WC run on InAu in Pm-3m, No. 221 finished: cell volume per atom = 20.4 Å³/atom
r²SCAN run on Y2Ag2Ga3 in C2/m finished: formation energy = -0.49 eV/atom
PBEsol run on Sc2PdAg in P4/mmm, (110) surface, 14.1 Å film (remark: doubtful: the k-mesh, or the interpolation on it, may be too coarse) finished: N(E) within ~0.2 eV of EF = 0.816 states/eV per atom
WC run on Ag3AuSe2 in I4132, No. 214, Bi at the Se position, 1 in 8 (remark: doubtful: it includes the strain energy of another functional's geometry) finished: energy of substitution = 0.92 eV
PBEsol run on Lu2Cu2SrPbSe6 in Amm2, No. 38 finished: crystallographic density Dx = 7.592 g/cm3, ⟨dNN⟩ = 2.597 angstrom, lattice parameter a = 10.28 angstrom, unit-cell parameter b = 3.977 angstrom, unit-cell parameter c = 13.33 angstrom, average distance between Pb and its 6 nearest neighbours = 3.100 angstrom
r²SCAN run on ZrSc7Pt4Zn2 in C2/m, No. 12, close pair finished: N(E) within ~0.4 eV of EF = 0.650 states/eV per atom, defect pairing energy (negative when pairing is favourable) = 0.002 eV
HSE06 run on (11-20) Ge3Si2C surface in P3m1, No. 156, 5.6 Å film finished: calculated bandgap energy = 0.00 eV
r²SCAN run on Sc4As3S in Cmmm, No. 65 finished: calculated bandgap energy = 0.00 eV